## Cu4As (#87)
PET-MAD-S 1.6 (machine-learned potential) results
bulk modulus: 118 GPa

## ordered Pd2Al0.5Ga0.5S3 (#1)
PET-MAD-S 1.6 (machine-learned potential) results
bulk modulus: 81 GPa

## PdGa3 (#63)
DFT-PBEsol results
bulk modulus: 98 GPa

## BaRh2In (R-3m)
DFT-PBEsol results
bulk modulus: 68 GPa

## ZrRhZnIn (F-43m)
SevenNet-l3i5 (machine-learned potential) results
bulk modulus: 127 GPa

## Pd2Rh2Ni (#8)
SevenNet-l3i5 (machine-learned potential) results
bulk modulus: 219 GPa

## PtNiS4 (P-1)
rVV10 results
bulk modulus: 58 GPa

## YSc2S3 (P-3m1)
DFT-PBEsol results
bulk modulus: 107 GPa

## BaPbRhGe2 (#42)
PET-OMat-S (machine-learned potential) results
bulk modulus: 64 GPa

## TiNbMoCo (#44)
PET-OMat-S (machine-learned potential) results
bulk modulus: 171 GPa

## Mg3Y3Zn2Al (P-62m)
PET-OMat-S (machine-learned potential) results
remark: doubtful: it relaxed to a cell whose proportions differ from the given one's by over 8%
bulk modulus: 55 GPa

## Ni3Sn2Sb (#63)
MACE-MPA-0 (machine-learned potential) results
bulk modulus: 106 GPa

## Y2Pd6Si (#166)
PET-MAD-S 1.6 (machine-learned potential) results
bulk modulus: 135 GPa

## ordered AlP0.8Sb0.2 (#44)
GFN1-xTB (tight binding) results
bulk modulus: 71 GPa

## Cu3Ag2Al4 (Imm2)
EAM (force field) results
bulk modulus: 119 GPa

## Sr2Au2Bi (Cmmm)
DFT-PBEsol results
bulk modulus: 48 GPa

## KTlSe2 (I4/mcm)
DFT-r2SCAN results
bulk modulus: 22 GPa

## Ru3Co4Rh (Pmm2)
MACE-MPA-0 (machine-learned potential) results
bulk modulus: 237 GPa

## ordered Cd0.2Hg0.8S0.2Se0.8 (#44)
SevenNet-l3i5 (machine-learned potential) results
bulk modulus: 45 GPa

## Li6AgPdGa4Al6 (#189)
DFT-PBEsol results
bulk modulus: 66 GPa

## Zr2Ta3C5 (#166)
DFT-PBEsol results
bulk modulus: 300 GPa

## In4GaTe5 (Immm)
PET-MAD-S 1.6 (machine-learned potential) results
bulk modulus: 40 GPa

## Co3PdZr2Si4 (#21)
DFT-r2SCAN results
bulk modulus: 191 GPa

## Hf2ZnIn (#123)
DFT-PBEsol results
bulk modulus: 115 GPa

## Mn2Fe2Co3 (#44)
MEAM (force field) results
bulk modulus: 177 GPa

## Ti2NbSb (#123)
DFT-HSE06 results
bulk modulus: 146 GPa

## CoPdZrSi2 (#22)
DFT-PBEsol results
bulk modulus: 187 GPa

## Zr3NbPd2 (#123)
PET-OMat-S (machine-learned potential) results
bulk modulus: 125 GPa

## Ti2CuNiAl10 (#6)
SevenNet-0 (machine-learned potential) results
bulk modulus: 72 GPa

## In5P4Sb (I-4)
GFN1-xTB (tight binding) results
bulk modulus: 63 GPa

## Ti2Pt2CoCu3 (#6)
PET-OMat-S (machine-learned potential) results
bulk modulus: 174 GPa

## Zr3PtCu2Al3 (#189)
MACE-MPA-0 (machine-learned potential) results
bulk modulus: 115 GPa